Computed values

crystal  case  functional  remark  result
bare Ge(100), with buckled dimers (p(2×2))  reaction SiH2Cl2 → SiH2Cl* + Cl*, 1.28 nm² cell  rev-vdW-DF2//r2SCAN+rVV10  not checked against measurements  ΔEr for forming the adsorbed products from the non-interacting reactants -1.14 eV
SiH3Cl adsorbed on Ni/Si-terminated NiSi(010) (axes b < a < c)  -  rev-vdW-DF2  this method missed its lab check on binding energies; some starts fell apart, so it may be short-lived  harmonic free energy of adsorption at 10 Pa and 200 °C 0.26 eV; harmonic free energy of adsorption at 10 Pa and 300 °C 0.51 eV; harmonic free energy of adsorption at 10 Pa and 400 °C 0.75 eV
reaction SeO2F(g) + e⁻ → SeO2⁺(g) + F(g) + 2e⁻  -  PBE0-D3(BJ)//ωB97X-D3(BJ)  not checked against measurements  thermodynamic threshold energy at 0 K 13.44 eV
dissociation of adsorbed Mo(OH) into Mo* and OH* on Mo(321)  -  RPBE//rev-vdW-DF2  -  activation barrier relative to the adsorbed reactant 0.42 eV
Si3N4(0001) (β phase) covered by NH2 at 6.0 per nm² and NH at 6.0 per nm²  etch step (*N)2(*NH)Si(NH2) + H2O(g) → (*N)2(*NH)Si(OH) + NH3(g) (H2O replacing NH2), surface area of 1.50 nm² per cell  transition-state theory on ωB97M-V//r2SCAN+rVV10 with a CCSD(T) cluster correction  r2SCAN+rVV10 missed its lab check on barriers  log10(rate/s⁻¹) per free site, from the gas at 1 Torr and 25 °C -21.8; log10(rate/s⁻¹) per free site, from the gas at 1 Torr and 250 °C -11.7; log10(rate/s⁻¹) per free site, from the gas at 1 Torr and 600 °C -6.3; log10 k (k in s⁻¹) at 25 °C, starting from the adsorbed state -17.2; log10 k (k in s⁻¹) at 250 °C, starting from the adsorbed state -4.8; log10 k (k in s⁻¹) at 600 °C, starting from the adsorbed state 1.7
aqueous cleavage of the Si-Si bond of SiH3-SiH3 (a cluster model of silicon) by F⁻  explicit solvation by 3 further H2O, 1 mol dm⁻³ etchant, by an associative mechanism  r2SCAN-D4/SMD//B3LYP-D4  this method missed its lab check  G(product complex) − G(separated reactants) at 25 °C -29.7 kJ mol⁻¹
wurtzite-type GaN(0001) capacitor with N-terminated HfN(111) electrodes at zero bias  8 cation layers thick, rock-salt HfN strained to match the film, abrupt interfaces, single domain  LDA on r2SCAN+rVV10 geometries  not checked against measurements; an electrode reconstructed; sensitive to the k-mesh; a band edge is near the Fermi level in r2SCAN+rVV10, so carriers may spill into the film  out-of-plane electric field in the film (negative when opposite to the polarization) 1.8 MV/cm
reconstructed hydroxylated hexagonal La2O3(0001) (OH-terminated) with 0.8 OH/nm² replaced by Br  surface area of 1.20 nm² per cell  r2SCAN+rVV10  -  pre-modification mean Bader charge of surface La that becomes bonded to 1 added Br 2.17 e; mean net atomic charge (Bader) after modification, surface La with 1 added Br neighbours 2.13 e; avg. La-O back bond length, surface before modification, intact bonds, surface La with 1 added Br 2.511 Å; average backbond length to O after the modification for surface La bound to 1 of the added Br (intact backbonds only) 2.487 Å